Computed values

r2SCAN run on hexagonal V2GaN (P63/mmc, No. 194) finished: bulk elastic modulus = 159 GPa
HSE06 with spin-orbit coupling where it matters, at 300 K run on hexagonal hafnium disulfide (HfS2) (P63/mmc, No. 194) finished: n-type DOS effective mass m_d* at the HSE06 level = 3.33 mₑ
r2SCAN+rVV10 run on hexagonal In3MoS2 (P-6m2, No. 187) finished: enthalpy of formation = -0.45 eV/atom
r2SCAN run on orthorhombic MoON (Pmn21, No. 31) finished: V/N = 11.3 A^3/atom
r2SCAN run on orthorhombic AcGe (Cmcm, No. 63) finished: enthalpy of formation = -0.80 eV/atom
r2SCAN run on Cd2Si2AsP3 (C2) finished: r2SCAN-calculated ε_inf = 10.01
r2SCAN+U run on Li3Cu3Mg15Ni16TaO38 (R3), temperature: 300 finished: four-phonon scattering fraction for heat-carrying modes at room temperature from the Boltzmann transport equation with r2SCAN+U = 6.2 %, phonon mean free path at 50% cumulative lattice thermal conductivity at room temperature (BTE, r2SCAN+U) = 204.2 nm
r2SCAN+rVV10 run on trigonal TmMgAgSb2 (P3m1, No. 156) finished: shear modulus G = 31 GPa, Young modulus = 80 GPa
r2SCAN+rVV10 run on YAg3Te3 (P-31m) finished: enthalpy of formation = -0.64 eV/atom
an optimally tuned hybrid (PBE-based, with a spin-orbit correction) run on rhombohedral KRhSe2 (R-3m, No. 166) finished: min. direct gap minus E_g (optimally tuned hybrid DFT) = 0.14 eV
r2SCAN run on monoclinic GdMgRuB6 (P2/m, No. 10) (remark: without scattering by electrons or spins; metallic, and in good metals electrons carry most of the heat; the lattice part leaves out scattering by electrons, so may be too high) finished: κ_ph,a (300 K, r2SCAN BTE) = 16.89 W/mK, lattice thermal conductivity along the b axis at room temperature (BTE, r2SCAN) = 25.31 W/mK, c-axis phonon thermal conductivity κ_ph at room temperature (Boltzmann transport equation, r²SCAN meta-GGA) = 14.71 W/mK, isotropic average of the lattice thermal conductivity tensor at room temperature without isotopic disorder (phonon Boltzmann equation, r2SCAN meta-GGA) = 21.00 W/mK, lattice contribution to the thermal conductivity at room temperature, maximized over direction (Boltzmann equation, r2SCAN functional) = 25.31 W/mK
r2SCAN+U run on orthorhombic SrV10O15 (Cmce, No. 64) finished: calculated lowest direct bandgap = 0.86 eV